When BaAuSi (Pmma) is calculated with r2SCAN meta-GGA (remark: doubtful), the density of states within about 0.2 eV of the Fermi level is 0.357 states/eV per atom.
When HfZr3O (Pm-3m) is calculated with HSE06 hybrid DFT, the density of states within about 0.2 eV of the Fermi level is 0.578 states/eV per atom.
When HfRePtSe6 (P3m1) is calculated with DFT-LDA, the density of states within about 0.2 eV of the Fermi level is 0.491 states/eV per atom, the spin polarisation near the Fermi level is 28.17 % and the largest spin moment on one atom is 0.601 μB.
We ran AM05 on B2 RuSi (sheared by +3.38% between the [110] and [001] axes) and found that its density of states within about 0.2 eV of the Fermi level is 0.105 states/eV per atom, its energy relative to the unstrained cell is 4.271 meV/atom and its shear stress is 3.387 GPa.
When ReVS3Se (P3m1) is calculated with HSE06+D3(BJ), the density of states within about 0.2 eV of the Fermi level is 0.507 states/eV per atom.
When AlB2-type HfB2 (P6/mmm) (ε_[11-20] = -1.5%, uniaxial) is calculated with DFT (PBEsol), the density of states within about 0.2 eV of the Fermi level is 0.092 states/eV per atom, the energy relative to the unstrained cell is 4.154 meV/atom and the uniaxial stress, positive in tension is -9.180 GPa.
We ran N12 on LaAg2Zn (R-3m) (fixed SrAg2Zn cell) and found that its density of states within about 0.2 eV of the Fermi level is 0.873 states/eV per atom and its mean Fermi velocity is 3.824 10⁵ m/s.
When VNi5 (P4/mmm) is calculated with DFT-LDA, the density of states within about 0.2 eV of the Fermi level is 1.585 states/eV per atom, the spin polarisation near the Fermi level is -45.60 % and the largest spin moment on one atom is 0.559 μB.
When L12 MnNi3 (ε_[001] = +1%, uniaxial) is calculated with r2SCAN+rVV10, the density of states within about 0.2 eV of the Fermi level is 0.486 states/eV per atom, the mean Fermi velocity is 4.659 10⁵ m/s, the spin polarisation near the Fermi level is -26.35 %, the largest spin moment on one atom is 3.603 μB, the energy relative to the unstrained cell is 0.584 meV/atom and the uniaxial stress, positive in tension is 1.761 GPa. As measured, unstrained MnNi3 (Cu3Au type, ordered, Pm-3m) has an ordered moment of 3.18 μB (for Mn, 298 K, neutron diffraction).
When WCo2Ni (P4/mmm) is calculated with DFT-LDA, the density of states within about 0.2 eV of the Fermi level is 0.530 states/eV per atom and the mean Fermi velocity is 2.359 10⁵ m/s.
We ran LDA (VWN) on CaCd5As4 (P-3m1) and found that its density of states within about 0.2 eV of the Fermi level is 0.180 states/eV per atom.
We ran vdW-DF3-opt1 on BaCuAlSi2 (I-4m2) and found that its density of states within about 0.2 eV of the Fermi level is 0.221 states/eV per atom.